Calculated properties

compound	space group	observed	functional	result
strontium pyroniobate (Sr₂Nb₂O₇)	Cmc2₁, #36	refractive index = 2.16 (at 589 nm, middle principal value), refractive index = 2.17 (at 589 nm, greatest principal value)	r2SCAN shifted to the HSE06 gap	n (E ∥ a, λ = 589 nm) 2.11; refractive index nb at 589 nm 2.09; nc(589 nm) 2.14
K₂CeSbSe₄	P2/m, #10	-	r2SCAN+rVV10 shifted to the HSE06 gap	refractive index along c* at a wavelength of 589 nm 2.45; n (E ∥ a, λ = 589 nm) 2.73; refractive index nb at 589 nm 2.80
Ba₄Bi₂O (barium bismuth oxide)	P2₁/m, #11	-	r2SCAN+rVV10 shifted to the HSE06 gap	n at 589 nm along the indicatrix axis 10° from the crystallographic c axis 3.62; refractive index nb at 589 nm 4.05; refractive index at 589 nm in a direction 32° from the a axis 4.25
ZnMoPoO₆	P2₁2₁2, #18	-	r2SCAN+rVV10 shifted to the HSE06 gap	n (E ∥ a, λ = 589 nm) 2.30; refractive index nb at 589 nm 2.35; nc(589 nm) 2.19
Na₂TlNbSe₄ (sodium thallium niobium selenide)	Fmm2, #42	-	r2SCAN+rVV10 shifted to the HSE06 gap	n (E ∥ a, λ = 589 nm) 3.14; refractive index nb at 589 nm 3.05; nc(589 nm) 3.21
Rb₂Nd(NO₃)₅·4H₂O	Cc, #9	-	r2SCAN shifted to the HSE06 gap	refractive index at 589 nm approximately along c* 1.56; refractive index nb at 589 nm 1.58; refractive index at 589 nm in a direction 7° from the a axis 1.61
NaPuO(AsO₄)	C2/c, #15	-	r2SCAN shifted to the HSE06 gap	index of refraction for 589 nm light polarized perpendicular to the bc-plane 1.74; refractive index nb at 589 nm 1.78; nc(589 nm) 2.12
CaHf₇O₁₅ (calcium hafnium oxide)	P1, #1	-	r2SCAN shifted to the HSE06 gap	refractive index at 589 nm in a direction 34° from the b axis 2.08; refractive index at 589 nm in a direction 39° from the a axis 2.08; n at 589 nm along the indicatrix axis 19° from the crystallographic c axis 2.10
tetragonal LaBiOS₂	-	-	r2SCAN+rVV10 shifted to the HSE06 gap	refractive index perpendicular to the c axis at 589 nm 4.53; nc(589 nm) 3.21
C₁₃H₈Co₂MoO₇	P1̄, #2	-	r2SCAN+rVV10 shifted to the HSE06 gap	refractive index at 589 nm in a direction 12° from the b axis 2.32; refractive index at 589 nm in a direction 42° from the a axis 2.37; n at 589 nm along the indicatrix axis 28° from the crystallographic c axis 2.47
HgC₃NH₄Br₂	P1̄, #2	-	r2SCAN+rVV10 shifted to the HSE06 gap	refractive index at 589 nm in a direction 57° from the b axis 1.84; refractive index at 589 nm in a direction 38° from the a axis 1.93; refractive index at 589 nm in a direction 42° from the b axis 2.13
Rb₃SeF₇	P4/mbm, #127	-	r2SCAN shifted to the HSE06 gap	refractive index perpendicular to the c axis at 589 nm 1.59; nc(589 nm) 1.60